## Ga<sub>2</sub>Al<sub>3</sub>BN<sub>6</sub> [Cm, no. 8]
r2SCAN results
effective mass of electrons: 0.30 m₀

## BaCaZr2O6 [Amm2]
LDA results
effective mass of electrons: 0.74 m₀

## ScB<sub>4</sub>N<sub>5</sub> [R3m, no. 160]
LDA results
effective mass of electrons: 2.80 m₀

## SnSi<sub>2</sub>Ge<sub>3</sub> [C222, no. 21]
PBEsol results
remark: doubtful: the gap is so narrow that the bands may be inverted
effective mass of electrons: 0.14 m₀

## In<sub>2</sub>SeS [P-6m2, no. 187], -1.5% uniaxial strain along [11-20]
LDA results
effective mass of electrons: 0.08 m₀

## KRbY<sub>2</sub>Cd<sub>2</sub>As<sub>4</sub> [Cm, no. 8]
PBEsol results
remark: doubtful
effective mass of electrons: 0.33 m₀

## α-PbO2-type titanium dioxide, +1.5% biaxial strain in the (010) plane
vdW-DF-cx results
remark: doubtful
effective mass of electrons: 1.99 m₀
expt.: unstrained TiO2 (anatase, I41/amd): electron mass 1 m_e (approximate)

## β-Zr<sub>2</sub>N<sub>2</sub>S, +2.25% shear strain between [1-100] and [11-20]
PBE results
effective mass of electrons: 0.43 m₀

## ZrTi<sub>3</sub>O<sub>8</sub> [P2/m, no. 10]
PBEsol results
remark: doubtful
effective mass of electrons: 0.97 m₀

## Bi2ScAlO6 [P4/mmm]
PBEsol results
effective mass of electrons: 0.16 m₀

## YInAlN<sub>3</sub> [P-3m1, no. 164], P-3m1 order with 33% unlike pairs
PBEsol results
effective mass of electrons: 0.41 m₀

## SnSi<sub>4</sub>C<sub>5</sub> [I-4m2, no. 119], +1.8% shear strain between [100] and [001]
GFN1-xTB (tight binding) results
effective mass of electrons: 0.44 m₀

## WMo3S8 [Pmm2]
PBE+D3(BJ) results
remark: doubtful
effective mass of electrons: 0.69 m₀

## Pb<sub>4</sub>Nb<sub>2</sub>O<sub>9</sub> [P-3m1, no. 164], at 4 GPa
SCAN results
effective mass of electrons: 0.65 m₀

## YSc<sub>2</sub>N<sub>3</sub> [Cmcm, no. 63], -1.5% uniaxial strain along [010]
PBE results
effective mass of electrons: 0.37 m₀

## Hf<sub>3</sub>TiO<sub>8</sub> [P-4m2, no. 115]
revPBE results
effective mass of electrons: 1.35 m₀